First-principles data

Crystal & Symmetry & System & Functional & Remark & Result \\
\hline
a-InGaZnO (In:Ga:Zn = 2:1:3) & - & Zn atom (bonded to 4 O; to 5 O without the defect; 2.45 Å from the defect) at an O vacancy holding one H (charge +1; as H on metal; the missing O was bonded to 3 In and 1 Zn; nearest metals In at 2.0 Å, In at 2.1 Å, Zn at 2.5 Å, In at 2.6 Å and Zn at 3.2 Å) & HSE06 on r2SCAN geometries & such values missed their lab check; a learned potential made the glass & nuclear quadrupole coupling constant C_Q of ⁶⁷Zn 18.4 MHz \\
bare Ir(111) & - & gain peak (mostly the symmetric C-H stretch of CH3 bonded to C) in the infrared difference spectrum (after less before, reacting groups only, field normal to the surface, 20 cm-1 line width) of the step ZnEt* → Zn* + Et* (earlier: ZnEt2 dissociates at its bond to Et), 1.0 nm² cell & r2SCAN+rVV10 & not checked against measurements; noisy force constants; the product may have lower forms & gain in integrated IR intensity per cell, taken as that of one line of matching height 2.8 km/mol \\
AlN(10-10), with one NH2 on each top Al and one H on each top N & - & gain peak (mostly the scissor of NH2 bonded to Al; the lower in wavenumber of 2 such) in the infrared difference spectrum (after less before, reacting groups only, field normal to the surface, 20 cm-1 line width) of the step N-H* + N-Hf(NH2)3* → (N)2Hf(NH2)2* + NH3 (earlier: HfCl4 binds at N-H and loses Cl as HCl, then NH3 replaces the grafted group's Cl with NH2, releasing HCl (three times)), 0.9 nm² cell & r2SCAN+rVV10 & the product may have lower forms & harmonic frequency 1507 cm-1 \\
hydroxylated α-Al2O3(0001), with 15.3 bridging OH per nm² & - & band of the O-H stretch of hydrogen-bonded OH bonded to two Al (the lower in wavenumber of 2 such; one mode per cell) at the reacting site after the step O-SiMe3* + ZnEt2 → O-ZnEt* + SiMe3Et (earlier: SiMe3(NMe2) binds at O-H and loses NMe2 as HNMe2), 1.4 nm² cell & rev-vdW-DF2 & the product may have lower forms & mean internuclear distance r of the bonds taking part in the stretch 0.991 angstrom \\
*MoOCl$_4$ → *MoCl$_4$ + *O on Mo(321) predosed with boron to 16.2 atoms nm⁻² & - & 1.11 nm² cell & r2SCAN+rVV10//rev-vdW-DF2 & the same calculation in rev-vdW-DF2 missed its lab check on clean surfaces' barriers; it may split as it lands; the search may have missed a lower arrangement of the layer; the barrier may be far too high, as the top wasn't joined to the reactant; no saddle, as the path falls straight to the products & maximum energy along the proposed reaction path, relative to the adsorbed reactant 0.48 eV \\
β-Ga$_2$O$_3$ & - & Fe$_{Ga}$–N$_{O}$, charge +1, spin 5/2, on the Ga site with 6 O at a mean 2.00 Å and the O site with 3 Ga at a mean 1.87 Å, about Cs symmetry, nucleus: O with 3 Ga at 1.87 to 2.09 Å and 1 Fe at 2.01 Å, 2.01 Å from the atom with the most spin & HSE06 hybrid DFT & - & atomic p spin population ρ$_p$ (PAW sphere) 0.083 electrons \\
zinc blende ZnO with Li on 8.33% of the cation sites and Y on 8.33% of the cation sites & - & stress-free, one quasi-random Zn40Li4Y4O48 cell & GGA-PBEsol & not checked against measurements & a-axis length 4.585 angstrom \\
InAl$_3$P$_4$ & P$\bar{4}$3m & Nb$_{Al}$, an ordered alloy, in the growth that favours it most, with chemical potentials relative to the elements of -1.45 eV for Nb and -0.74 eV for Al & r2SCAN with HSE06 band edges & not checked against measurements & E$_f$(q = +2, E$_F$ = E$_{VBM}$) 1.12 eV; E$_f$(q = +1, E$_F$ = E$_{VBM}$) 1.54 eV; E$_f$(q = 0, E$_F$ = E$_{VBM}$) 2.65 eV; E$_f$(q = -1, E$_F$ = E$_{VBM}$) 5.03 eV; formation energy (E$_F$ = E$_g$/2) 2.65 eV \\
bimolecular gas-phase exchange Mo(CH$_3$)$_2$F$_4$ + Al(CH$_3$)$_3$ → Mo(CH$_3$)$_3$F$_3$ + Al(CH$_3$)$_2$F & - & - & ωB97X-D3(BJ) & - & R_Mo–F (reacting bond in reactant 1) 1.87 angstrom; BO_Mayer(Mo–F) of the reacting bond in reactant 1 0.94; Hirshfeld charge q_Mo in reactant 1 0.97 e; Al–C interatomic distance for the bond undergoing reaction in the second reactant 1.96 angstrom; MBO(Al–C) for the reacting bond in the second reactant 1.05; aluminum partial charge in reactant 2 (Hirshfeld scheme) 0.59 e \\
La$_3$Cd$_2$As$_6$ & C2/m & r2SCAN structure, axes b < c < a & LAK & - & average Fermi velocity 13.1 ×10⁵ m/s \\
GaP & - & Hf$_{i}$, in the lowest form on its migration path & HSE06 hybrid DFT & not checked against measurements & Ω$_{rel}$ for q = +4 with E$_F$ at the valence-band maximum 35.9 Å³; relaxation volume in charge state +4 with the Fermi level at the conduction band minimum 23.1 Å³ \\
ZrC & Fm$\bar{3}$m & Ag$_{C}$ & r2SCAN meta-GGA & not checked against measurements & solution energy of Ag relative to bulk Ag and diamond 4.50 eV \\
a-Al$_2$O$_3$ on a-SiO$_2$ & - & O atom (bonded to 3 Al at 1.83 to 1.86 Å; 2.4 Å from the defect's centre; 4.7 Å into the amorphous Al2O3 from the interface) at an O vacancy (charge 0; 3.7 Å into the amorphous Al2O3 from the interface) in a stack & r2SCAN ΔSCF on HSE06 geometries & atoms' shifts narrowly missed their lab check; one small model of the interface & ΔE$_B$(O 1s) relative to the same atom in the defect-free system 0.13 eV \\
CoSi$_2$ & Fm$\bar{3}$m & fluorine atoms randomly occupying cobalt lattice sites, 12.1 per 100 lattice sites, or 36% of the Co sites & GGA-PBEsol & the lattice partly rebuilt itself on relaxing; a cell changed shape, which a film might not allow & typical F–F NN distance 3.63 angstrom; typical nearest-neighbor distance from F to Co 2.91 angstrom; typical nearest-neighbor distance from F to Si 1.78 angstrom; typical Co–Co NN distance 3.71 angstrom; typical nearest-neighbor distance from Co to Si 2.23 angstrom; typical Si–Si NN distance 2.44 angstrom \\
low-cristobalite SiO$_2$(101) (single-silanol coverage: 4.9 nm⁻²) & - & band of the C-H stretch of CH2 bonded to C and N (the 2nd highest in wavenumber of 3 such; one mode per cell) at the reacting site after the step O-H* + SiMe3(NC4H8) → O-SiMe2(NC4H8)* + CH4, 1.6 nm² cell & r2SCAN+rVV10 & such values missed their lab check in r2SCAN+rVV10; the product may have lower forms & harmonic frequency 3074 cm-1; Morse estimate of the anharmonic vibrational wave number 2944 cm-1; harmonic frequency ω of the deuterated analog (D for H) 2273 cm-1 \\
B3-type GaN with cation-site occupancies of 37.5% Mg and 12.5% W & - & stress-free, one quasi-random Ga24Mg18W6N48 cell & GGA-PBEsol & not checked against measurements & a-axis length 4.621 angstrom \\
near-interface Si vacancy in SiO$_2$/Si$_{0.5}$Ge$_{0.5}$(001) with the Si$_{0.5}$Ge$_{0.5}$ strained to match Si & - & 7.9 Å into the Si0.5Ge0.5 from interface 1, at a site bonded to 2 Ge + 2 Si & r2SCAN meta-GGA & one site in one model; shallow levels aren't counted & stable charge state at the VBM of Si$_{0.5}$Ge$_{0.5}$ 0.00 e; stable charge q at the Si$_{0.5}$Ge$_{0.5}$ conduction-band edge Fermi level position -2 e \\
InGaZnO$_4$ & P2/m & Sn$_{Ga}$–F$_{i}$, with its cations ordered, net spin 1 μB at charge +1 and 0 μB at charge 0 & HISS + one-dimensional multiphonon theory with HSE06 coupling & one vibration describes it poorly; other routes probably dominate; such values missed their lab check badly, and real capture can be far faster & direct multiphonon electron capture cross-section at 300 K, charge state +1 1.3e-16 cm² \\
amorphous ternary oxide containing indium and zinc in a mole ratio of 1 to 1 & - & O atom (bonded to 2 In and 2 Zn; 2.69 Å from the defect) at interstitial H (charge -1; as H on metal; nearest metals Zn at 1.6 Å, In at 2.0 Å, Zn at 2.4 Å, Zn at 2.7 Å and Zn at 3.1 Å) & r2SCAN meta-GGA & such values missed their lab check; a learned potential made the glass; usually not the lowest form at this charge; includes a lasting rearrangement of the glass & C_Q(¹⁷O) -0.68 MHz; electric field gradient asymmetry parameter 0.84 \\
amorphous Al$_2$O$_3$ sandwiched between TiN(001) electrodes with 5.2 additional O atoms/nm² & - & Al atom (bonded to 4 O at 1.73 to 1.98 Å; 2.1 Å from the defect's centre; 3.6 Å into the amorphous Al2O3 from the electrode's outer plane) at an O vacancy (2.1 Å into the amorphous Al2O3 from the electrode's outer plane) in a stack & r2SCAN ΔSCF & atoms' shifts narrowly missed their lab check; one small model of the interface; the stack has a lower, rebuilt form; the oxide's binding energies are probably too high & Al 2p BE (vs. E$_F$, calibrated to one measured line) 75.29 eV \\
HBr adsorbed on GaN(10-10), with one NH2 on each top Ga and one H on each top N & - & coverage 1.01 per nm², intact & HSE06-D3//r2SCAN+rVV10 & not checked against measurements; at best metastable, as a reacted form is lower in r2SCAN+rVV10 & E$_{ads}$ (negative for stable adsorption) -0.30 eV \\
CHCCHCCHC* → CHCCHCCH* + C* on Rh(100) & - & - & rev-vdW-DF2 & the barrier may be too low, as DFT didn't follow the whole path & breaking C–C bond length in the transition state 1.92 angstrom; transition-state imaginary-mode wavenumber with immobile slab atoms, sign dropped 224 cm-1; transition-state net Bader charge of the adsorbate -0.98 e; change in forward activation energy on including zero-point energy -0.06 eV \\
NiCp(NO) adsorbed on Ni-terminated δ-Ni2Si(100) (axes b < a < c) precovered with 13.4 Si per nm² & - & 1.05 nm² cell & RPBE//rev-vdW-DF2 & the same calculation in rev-vdW-DF2 missed its lab check on clean surfaces; an adsorbed state may be short-lived; an adsorbate's ring lies on the surface, and has nearly left its metal; it binds differently on the clean surface & change in E$_{ads}$ with respect to the pristine surface (positive = less strongly bound) 0.11 eV \\
shorted metal-ferroelectric-metal structure of Pca2_1 ZrO$_2$(001) with W(110) as top and bottom electrodes & - & 8 cation planes thick, bcc W strained to fit the film, abrupt single-domain model, polarization counted from cubic fluorite, with 1/2 O removed for each outermost cation at its top interface, polarized away from the top interface & PBEsol on r2SCAN+rVV10 geometries & not checked against measurements; includes any change in the interface's reconstruction & energy of the oxygen-poor interface relative to the stoichiometric one (uncorrected, chemical potential set by O$_2$ at 0 K) 4.12 eV per O removed \\
Ni$_2$Al$_3$ & P$\bar{3}$m1 & Zn diffusion via vacancies, on Al's site, paired with a vacancy of Al & r2SCAN meta-GGA & - & net Bader charge of the Zn atom in the transition state 0.05 e; magnetic moment of Zn at the transition state 0 Bohr magnetons; defect relaxation volume in the saddle-point configuration -2.3 Å³; d$_{min}$(Zn-Ni) at the TS 2.46 angstrom; d$_{min}$(Zn-Al) at the TS 2.68 angstrom \\
MgO & - & Re$_{Mg}$, net spin 1 μB at charge +4 and 2 μB at charge +3 & DD-r2SCAN & an unsure charge correction; the carrier changes its orbital on the way; such barriers missed their lab check, and real ones can be far lower & Marcus barrier for hole capture in charge state +3 0.01 eV \\
monoclinic ZrO2 & P21/c & Pd on Zr's site, charge +1, spin 1/2, about C1 symmetry, nucleus: O with 3 Zr at 2.03 to 2.18 Å, 2.99 Å from the atom with the most spin & DD-PBE0 on HSE06 geometries & a lower, rearranged state exists & isotropic part of the ¹⁷O hyperfine tensor -3.29 MHz; axial component of the ¹⁷O hyperfine tensor, (A∥ − A$_{iso}$)/2 -4.35 MHz; C$_Q$(¹⁷O) -1.05 MHz; Voronoi spin population of the atom 0.024 electrons \\
SiH$_3$Cl* → SiH$_2$Cl* + H* reaction on CO-precovered (6.2 CO/nm²) RuSi(110) of CsCl type with Ru/Si termination & - & 0.97 nm² cell & harmonic transition-state theory on r2SCAN+rVV10//rev-vdW-DF2 & the same calculation in rev-vdW-DF2 missed its lab check on clean surfaces' barriers; it may split as it lands & log10(k$_f$/s⁻¹) at 200 °C 6.3; log10(k$_f$/s⁻¹) at 300 °C 7.5; log10(k$_f$/s⁻¹) at 400 °C 8.3 \\
amorphous ternary oxide containing indium and gallium in a mole ratio of 1 to 1 & - & In atom (bonded to 5 O at 2.02 to 2.27 Å), defect-free, quenched sample 6 & r2SCAN with semicore states & such values missed their lab check, which had only other elements; a learned potential made the glass & ¹¹⁵In NMR quadrupolar coupling parameter C_Q 282 MHz \\
aqueous hydrolysis of the silicon model compound SiH(SiH$_3$)$_2$-SiH$_3$ at the Si-Si bond & - & no further explicit waters, etchant at 1 mol/L, direct path with no adduct & DLPNO-CCSD(T)/CBS//B3LYP-D4 plus ωB97M-V/SMD solvation & this method missed its lab check; the change with temperature is unreliable & lg(k/s⁻¹) per bond from Eyring theory in pure H2O at 80 °C -16.6; lg(k/s⁻¹) per bond from Eyring theory in pure H2O at 160 °C -11.9 \\
polar orthorhombic (Pca21) HfO$_2$ with N on 3.12% of the anion sites and H on 3.12% of the anion sites & - & stress-free, Hf32O60N2H2 cell, uniform polarization reversal through the tetragonal structure & r2SCAN meta-GGA & not checked against measurements & ΔE$_{sw}$ (switching barrier) 79.6 meV per formula unit; energy of the switched state referenced to the as-built state, dopants staying on the same sites 14.7 meV per formula unit; half the switched polarization along c 49.0 μC/cm2 \\
MgZnO2 (Pmc21) with Mo on 3.12% of the Zn sites (6.6×10²⁰ cm⁻³) & - & ordered alloy, periodic array of neutral dopants, at the undoped r2SCAN lattice, site symmetry 1, no spin-orbit coupling & LAK on r2SCAN geometries & not checked against measurements; another form is close in energy, and other methods may prefer it & Fermi energy measured from the bottom of the conduction band 0.685 eV \\